Calculated properties

hexagonal Y₃CuSnS₇ (P6₃) was studied in HSE06, where its HSE06 lattice thermal conductivity in the a direction at 300 K from the phonon BTE equals 1.15 W/m-K, its κ_ph,b (300 K, HSE06 BTE) equals 1.15 W/m-K, its lattice thermal conductivity along the c axis at 300 K (BTE, HSE06) equals 1.43 W/m-K, its thermal-conductivity-weighted median phonon mean free path at 300 K from HSE06 BTE calculations equals 25.0 nm, its κ_L,avg (300 K, isotopically pure, BTE, HSE06) equals 1.26 W/m-K and its Γ_4ph/Γ_total of heat-carrying modes (300 K, BTE, HSE06) equals 8.1 %.
rhombohedral Cu₂VTe₂ (R3̄m) (gap: own, wavelength: 193, period: 100, width: 30, height: 150) was studied in r²SCAN+rVV10, with independent particles, where its refractive index n of the film at 193 nm equals 2.18 and its optical constant k of the film at 193 nm equals 2.41.
Within HSEsol, tetragonal LiZnAlAs₂ (P4̄m2) is found to have a theoretical bandgap of 1.8 eV.
Within r²SCAN+rVV10, the (201̄) facet of monoclinic Mo₃Sb₂Te₃ (C2/m) is found to have a γ_surf of 0.2 J/m².
Sr3Ca2ZrIr (P4/nmm) (wavelength: 633, thickness: 10) was studied in r2SCAN, where its yellowness (b*) equals 16, its C*_ab equals 16, its solar absorptivity of a planar surface equals 45 %, its luminous transmittance in daylight (10 nm film) equals 54 %, its hyperbolic bandwidth equals 0.00 eV and its reflectance difference between polarizations at 633 nm equals 3 points.
tetragonal BiO₂F (P4/mmm) was studied in r²SCAN, from the Fermi surface, where its direction-averaged plasma frequency equals 3.27 eV.
Within HSE06, hexagonal Ag₂TaNbS₄ (P6̄m2) is found to have a density of 6.78 g cm⁻³ and a decomposition energy ΔE_d (compound minus competing phases) of 2 meV/atom.
Within the Boltzmann equation for a metal (r²SCAN, scaled by Ziman's formula, with PBEsol's spin-orbit correction), tetragonal Ta₂Si (I4/mcm) (spin-orbit: if heavy) is found to have a r2SCAN Ziman electron-phonon resistivity at 77 K, SOC-corrected where applicable of 6.52 μΩ-cm.